crystal & space group & case & theory & remark & result \\
\hline
Si substituting for Al at the Σ3 (111)[1-10] symmetric tilt grain boundary in CsCl-type RuAl & - & most stable site, one solute atom per 0.62 nm² & r2SCAN meta-GGA & - & r$_{min}$(Si–Ru) measured from the solute 2.40 Å; r$_{min}$(Si–Al) measured from the solute 2.99 Å; Bader charge of the Si solute 0.64 e; Voronoi volume of the Si solute 13.8 Å³ \\
Σ3 (112)[1-10] symmetric tilt grain boundary in fluorite NiSi2 & - & - & r2SCAN meta-GGA & - & minimum Ni-Ni distance 2.53 Å; minimum Ni-Si internuclear distance 2.27 Å; minimum Si-Si distance 2.40 Å \\
bare Co(0001) & - & F atom (bonded to 3 Co of the surface) of the adsorbed product of the step MoF6 → MoF5* + F*, coverage 1.19 per nm² & r2SCAN ΔSCF on r2SCAN+rVV10 geometries & its lab check passed, but had no case like this; the product may have lower forms & F 1s core-electron binding energy (CEBE) from E$_{F}$ on a scale anchored to one measured line 683.73 eV \\
Si$_{0.5}$Ge$_{0.5}$(100)-(2×1) slab with one H adsorbed on each atom of the surface dimers & - & reaction Ge-H* + SiH3Me → Ge-SiH2Me* + H2 (SiH3Me = methylsilane), supercell area 1.22 nm², p$_{gas}$ = 10 Pa & transition-state theory on rev-vdW-DF2//r2SCAN+rVV10 & this method missed its lab check on sticking probabilities; one random arrangement of the alloy & decadic logarithm of the rate coefficient in s⁻¹ for reaction out of the adsorbed state at 250 °C -4.2 \\
GaSb & - & silicon substituting for gallium ($\mathrm{Si_{Ga}}$), defect charge of +1 & DFT (PBEsol) & the host's gap nearly or wholly closes in this functional & onsite force constant Φ$_{ii}$ of the silicon atom along any direction 9.3 eV/Å² \\
monoclinic HfO$_{2}$ & P2$_{1}$/c, No. 14 & silicon substituting for hafnium ($\mathrm{Si_{Hf}}$), defects of charge -2, no scattering by free electrons or holes, mean over crystal directions & r2SCAN + T-matrix and Boltzmann transport & this method missed its lab check on dopants that give free carriers; the defect's scattering is probably a little low; the host's anharmonic force constants fit less well than usual & defect concentration giving Δκ$_{L}$/κ$_{L}$,0 = −10% at room temperature 4.5e+19 per cm³; defect concentration giving Δκ$_{L}$/κ$_{L}$,0 = −50% at room temperature 6.3e+20 per cm³ \\
single gas-phase pair of neutral Ga and Kr atoms & - & lowest electronic state found, relative to the separated-atom limit & scalar-relativistic r2SCAN & not checked against measurements & interaction energy at a separation of 3.25 Å -0.004 eV \\
hexagonal MoP & P$\bar{6}$m2, No. 187 & freestanding (11$\bar{2}$0) thin film (t = 0.65 nm), thickness of 4 atomic planes & PBEsol on rescaled r2SCAN geometries & not checked against measurements & energy per atom relative to the bulk crystal at 0 K 0.734 eV atom⁻¹; surface excess energy based on nominal area at 0 K 2.67 J/m² \\
cubic Cu & Fm$\bar{3}$m, No. 225 & substitutional Zr on the Cu site at the 1/2⟨110⟩ 60° dislocation, Burgers vector b = 1/2⟨110⟩, ξ = ⟨110⟩, glide on (111), linear defect density of 1 per 7.6 Å & DFT (PBEsol) & the same calculation in r2SCAN missed its lab check & binding energy to the dislocation (positive = attractive) 0.55 eV \\
a free-standing (111) film of 5 cation layers cut from monoclinic (P21/c) ZrO2 & - & with 3 H2O taken up on each face per 49 Å² cell & PBEsol on r2SCAN+rVV10 geometries & the same calculation in r2SCAN+rVV10 missed its lab check & surface energy γ (mean of both faces, relative to the crystal and free H2O at 0 K) -0.02 J/m²; ΔE$_{ads}$ per H$_{2}$O vs. the bare slab (exothermic if negative) -1.340 eV \\
gas-phase electron-impact dissociative ionization Si(CF$_{3}$)F$_{2}$ + e⁻ → CF$_{3}$⁺ + SiF$_{2}$ + 2e⁻ & - & - & CCSD(T)//ωB97X-D3(BJ) & not checked against measurements & thermochemical threshold at 0 K 10.43 eV \\
clean TiN(100) & - & reaction iPrOH → C3H7O* + H* (by C-H scission, on the surface's metal atoms; iPrOH = isopropanol), slab cell with a surface area of 1.16 nm² & rev-vdW-DF2//r2SCAN+rVV10 & not checked against measurements & energy of the adsorbed products relative to the separated reactants, with surface annealing 0.00 eV \\
Ga dangling bond (backed by three N) with Si in place of the Ga near the interface of SiO2 on the polar faces of GaN & - & interface 1 (SiO$_{2}$ on Ga-polar GaN(0001)), 0.6 Å into the GaN & HSE06 hybrid DFT & one site in one model; a hybrid's energy for a metal is a doubtful reference; not checked against measurements & passivation reaction energy (negative if exothermic) exchanging atoms with Si and α-Ga (Fermi level at mid-gap of GaN) -0.32 eV \\
V_O with added H near the a-HfO$_{2}$/a-InGaZn$_{4}$O$_{7}$ interface & - & distance from interface 1 into the amorphous InGaZn$_{4}$O$_{7}$: 2.7 Å & r2SCAN meta-GGA & one site in one model; includes a wider rearrangement of the stack; a lower structure may be missing; the passivant doesn't stay bonded at the defect; not checked against measurements & energy gain on capture of a free H atom (positive if bound), Fermi level at the a-InGaZn$_{4}$O$_{7}$ valence band maximum 4.29 eV; dissociation energy for release of a free H atom, E$_{F}$ at midgap of a-InGaZn$_{4}$O$_{7}$ 3.63 eV; E$_{b}$(H) at E$_{F}$ = E$_{C}$ of a-InGaZn$_{4}$O$_{7}$ (vs. free H atom, E$_{b}$ > 0 means bound) 2.97 eV \\
α-BeO & - & boron-lithium pair ($\mathrm{B_{Be}}$–$\mathrm{Li_{Be}}$), q = 0, point group Cs & HSE06 at r2SCAN's lattice & - & d$_{min}$(B–O) at the defect 1.453 Å; average Li–O bond length over 4 bonds to the defect Li 1.815 Å \\
an N vacancy with added H near the interface of Si3N4 on Si(001) & - & 0.1 Å into the Si from interface 1 & HISS & one site in one model; not checked against measurements & binding energy E$_{b}$ with respect to a free H atom (E$_{F}$ at the Si VBM, E$_{b}$ > 0 if bound) 3.12 eV \\
GaMe3 adsorbed on amorphous InGaZnO4 with 6.9 OH per nm² & - & coverage 0.86 per nm², reacted: split into GaC2H6 (on O) and CH3 (on Ga), 1 Ga-C bond opened & RPBE-D3//r2SCAN+rVV10 & not checked against measurements; one small patch, and a learned potential made the glass; the surface is metastable, as it has a lower form; other products may be lower & reactive adsorption energy from the gas (negative if exothermic) -2.01 eV \\
monoclinic HfZrO$_{4}$ & Pc, No. 7 & zirconium monovacancy ($\mathrm{V_{Zr}}$), net spin moment: 1 μB for charge -3, 0 μB for charge -4, metastable defect configuration for charge -4 & HSE06 hybrid DFT & one charge is never the lowest (negative U); such energies were too low in their lab check & photon energy of vertical emission on electron capture at charge -3, if radiative 2.09 eV; vertical excitation energy from the defect level to the CBM, initial charge state -4 5.16 eV \\
Si & - & manganese interstitial ($\mathrm{Mn_{i}}$), charge +2, spin 5/2, about Td symmetry, nucleus: Si with 4 Si at 2.35 to 2.43 Å and 1 Mn at 2.48 Å, 2.48 Å from the atom with the most spin, mean of 4 alike & r2SCAN on HSE06 geometries & the isotropic part lacks core polarization & ²⁹Si Fermi contact term 1.81 MHz; anisotropic ²⁹Si hyperfine constant b (A∥ = a + 2b) 1.21 MHz \\
polar orthorhombic (Pca21) HfO2 with Zr on 50% of the cation sites & - & stress-free, one quasi-random Hf16Zr16O64 cell, uniform polarization reversal with the polar and spacer layers swapping roles & DFT (PBEsol) & not checked against measurements & energy offset of the reversed-polarization state from the starting state, without dopant migration 0.1 meV per formula unit; spontaneous polarization P$_{s}$ (half the switched charge along c) 54.5 μC/cm2 \\
an O vacancy near the interface of amorphous Al2O3 on amorphous In3GaZn2O8 & - & 5.1 Å into the amorphous Al2O3 from interface 2, total charge +2, reaction: H in the O vacancy + H on a nearby anion → the vacancy + H2 & r2SCAN meta-GGA & one path at one site in one model; the H2 is bound to the site; an end point may not be fully relaxed; not checked against measurements & forward energy barrier 0.93 eV; backward barrier 0.06 eV; ΔE = E$_{final}$ − E$_{initial}$ 0.87 eV \\
reaction Mo(EtCp)* + H* → Mo* + EtCpH* on Mo(110) & - & EtCpH: 1-ethylcyclopentadiene & harmonic transition-state theory on r2SCAN+rVV10//rev-vdW-DF2 & the same calculation in rev-vdW-DF2 missed its lab check on barriers; the saddle is only one stage's, and another may be higher; DFT didn't follow the whole path & log10 of the forward rate constant in s⁻¹ at 200 °C, per site at unit coverages -9.7; log10 of the forward rate constant in s⁻¹ at 300 °C, per site at unit coverages -5.8; log10 of the forward rate constant in s⁻¹ at 400 °C, per site at unit coverages -3.0; lg(k$_{rev}$/s⁻¹) at 300 °C, site-normalised, unit coverages 2.4 \\
methylated amorphous SiO$_{2}$ with 2.8 Si-CH$_{3}$/nm² and 1.4 OH/nm² (model of SiOCH) & - & reaction O-H* + SiMe3Cl → O-SiMe3* + HCl (SiMe3Cl = chlorotrimethylsilane), supercell area 1.45 nm², p$_{gas}$ = 10 Pa & transition-state theory on HSE06-D3(BJ)//r2SCAN+rVV10 & not checked against measurements; one patch of a glass that a learned potential made; the slab may have a lower form & activation energy from the local Arrhenius slope for gaseous product desorption at 250 °C 0.28 eV; log10(k$_{des}$/s⁻¹) of the gaseous product at 250 °C 12.2 \\
Cl substituting for Si at the coincidence interface of tetragonal WSi2(110) with Si-terminated 3C-SiC(111) & - & lowest-energy site, one solute atom per 0.71 nm², 4:9 surface unit cell match, twist angle 0.2°, SiC strain -1.7% and -2.5% & r2SCAN meta-GGA & an idealized interface, with no sites tried inside the SiC & r$_{min}$(Cl–Si) measured from the solute 2.21 Å; r$_{min}$(Cl–W) measured from the solute 2.65 Å; Bader charge of the Cl solute -0.79 e; μ$_{Hirshfeld}$(Cl solute) 0.00 μB; Voronoi volume of the Cl solute 16.4 Å³ \\
aqueous equilibrium [In(SO4)(H2O)5]⁺ + SO4²⁻ ⇌ [In(SO4)2(H2O)4]⁻ + H2O & - & ligand, in any protonation state: sulfate & ωB97M-V/C-PCM//B3LYP-D4 with no outer waters & the same calculation in ωB97M-V/SMD missed its lab check & base-10 logarithm of the binding constant K at 25 °C 22.6 \\
gas-phase reaction ZrI(OMe)3 → Zr(OMe)3 + I & - & - & a collision-limit estimate on CCSD(T)//PBE0-D3(BJ) & not checked against measurements & log10 of an upper bound on the high-pressure rate constant in s⁻¹ at 200 °C -22.1; log10 of an upper bound on the high-pressure rate constant in s⁻¹ at 300 °C -15.1; log10 of an upper bound on the high-pressure rate constant in s⁻¹ at 400 °C -10.2 \\
elementary step CH$_{3}$OH* → CH$_{2}$OH* + H* over the silicon-terminated (021) facet of C49-phase TiSi$_{2}$ (axis convention a < c < b) & - & - & harmonic transition-state theory on optB88-vdW//rev-vdW-DF2 & the same calculation in rev-vdW-DF2 missed its lab check on barriers & log10(k$_{f}$/s⁻¹) at 200 °C -1.1; log10(k$_{f}$/s⁻¹) at 300 °C 1.1; log10(k$_{f}$/s⁻¹) at 400 °C 2.6; lg(k$_{rev}$/s⁻¹) at 300 °C, site-normalised, unit coverages -3.3; log10 of the reaction probability per gas-surface collision at 300 °C -10.7 \\
gaseous CoClBr⁺ & - & quintet, cation of: bromochlorocobalt & PBE0-D3(BJ)//ωB97X-D3(BJ) & the triplet is spin-contaminated, so the true gap may differ much & spin-state splitting E$_{triplet}$ − E$_{quintet}$ (no ZPE) 0.55 eV \\
gaseous Ir(acac)3 & - & name: tris(acetylacetonato)iridium & ωB97M-V//ωB97X-D3(BJ) & - & Ir 5d contribution to the orbital from which the electron is removed in vertical ionisation 66 %; O 2p contribution to the orbital from which the electron is removed in vertical ionisation 21 %; C 2p contribution to the orbital from which the electron is removed in vertical ionisation 10 %; root-mean-square (RMS) radius of the orbital from which the electron is removed in vertical ionization 1.7 Å \\
Ru (0001), bare & - & inhibitor layer of trichloro(propyl)silane (bound by Si(nPr)Cl3 → SiC3H7Cl* + 2 Cl*), slab cell with a surface area of 1.57 nm² & optB88-vdW//r2SCAN+rVV10 & r2SCAN+rVV10 missed its lab check on layers' densities and losses; the first product reacted further & saturation packing density, limited by available sites or by a loss of over 1.0 eV in energy gain relative to the first molecule 1.9 molecules per nm² \\
N on O's site in amorphous Ga-Zn oxide (Ga:Zn = 1:1) & - & at an O site originally bonded to Ga at 1.92 Å, Ga at 1.96 Å, Zn at 2.00 Å, Zn at 2.21 Å & DD-PBE0 & a learned potential made the glass; not checked against measurements, and a related check on crystals missed; a single hole may be bound too weakly; one site in one model & E$_{CBM}$ - E(+1/0) 2.52 eV; E$_{CBM}$ - E(0/-1) 2.26 eV; E(+1/0) - E$_{VBM}$ 1.67 eV; E(0/-1) - E$_{VBM}$ 1.93 eV \\
gas-phase reaction WH5 → WH4 + H & - & - & a collision-limit estimate on r2SCAN-D4//PBE0-D3(BJ) & not checked against measurements & log10 of an upper bound on the high-pressure rate constant in s⁻¹ at 200 °C -9.7; log10 of an upper bound on the high-pressure rate constant in s⁻¹ at 300 °C -5.3; log10 of an upper bound on the high-pressure rate constant in s⁻¹ at 400 °C -2.2 \\